Computed values

[r2SCAN] LaCoSb2 in P4/nmm, (101) surface, 8.0 Å film: mean nearest-neighbour (NN) spacing = 2.730 Å, separation of the film's two opposite outermost atomic planes = 7.276 Å, shortest interatomic contact = 2.466 Å
[HSE06] AlInAsSb in R3m, No. 160, (11-20) slab, 10.8 Å thick layer: surface energy = 0.48 J m⁻²
[PBEsol] SnRu2La5 in Fmmm, No. 69, substitutional yttrium on the lanthanum site (4-fold site), 1/20 substitution: substitution energy = -0.03 eV
[HSE06] TiSc4Sb5 in I4/mmm, No. 139, (001) slab, 14.4 Å thick layer: calculated band gap = 0.00 eV
[HSE06] AuZr3Hf3Sb2 in P31m, No. 157, substitutional lead on the antimony site, 1/6 substitution: substitution energy = 1.43 eV
[r2SCAN] Hf2GaN in R3m, (11-20) surface, 4.8 Å film: mean nearest-neighbour (NN) spacing = 2.253 Å, separation of the film's two opposite outermost atomic planes = 3.140 Å, shortest interatomic contact = 2.047 Å
[PBEsol] Sn3Cu10 in P63/m, No. 176, substitutional silver on the copper site (site 2 of 4), 1/20 substitution: substitution energy = 0.29 eV
[HSE06] B4P3Sb in I-42m, No. 121: harmonic mean of the directional hole effective masses = 0.272 m_0
[AM05] SnNi5As2, (001)-oriented slab, thickness ≈ 11 Å, indices referred to the ordered cell: density of electronic states g(E) within roughly 0.2 eV on either side of the Fermi level = 0.667 states/eV per atom
[PBEsol] NiMg2O3 in P-3m1, No. 164, (11-20) slab, 6.0 Å thick layer: workfunction = 3.91 eV
[HSE12s] In2Ga2AlSb5 in I-4m2, (100) surface, 8.9 Å film: ionization potential (IP) = 4.97 eV
[r2SCAN+rVV10] Au2Ba5O8 in I4/mmm, No. 139, neutral oxygen vacancy, 30 atoms/cell: calculated max. energy gap near EF = 1.596 eV, calculated energy gap between occupied and unoccupied states = 1.596 eV
[HSE06] Zn2Hg2CdTe5 in I-4m2, No. 119, (100) slab, 4.5 Å thick layer: calculated band gap = 2.24 eV
[r2SCAN] Mo6NbTa in P4/mmm, No. 123, substitutional hafnium on the niobium site, 1/4 substitution: substitution energy = 0.24 eV
[r2SCAN] ScZr2Fe in Pnma, (100) surface, 9.4 Å film: mean nearest-neighbour (NN) spacing = 2.475 Å, separation of the film's two opposite outermost atomic planes = 8.536 Å, shortest interatomic contact = 2.414 Å
[SevenNet-l3i5 (machine-learned potential)] Al3CuAg in P-3m1, No. 164 (remark: without LO-TO splitting): maximum zone-center phonon frequency (no LO-TO splitting) = 311 cm⁻¹